First-principles data

## PbCs2Cl4 in C2/m
r2SCAN results
formation energy: -1.89 eV/atom

## NbTaN in P4/nmm
LAK results
formation energy: -0.76 eV/atom